DFT results

Crystal	Method	Calculated band gap E_g [eV]	measured
wurtzite GaN	PBE0@PBE	3.87	band gap 3.44 eV (hexagonal, 298 K)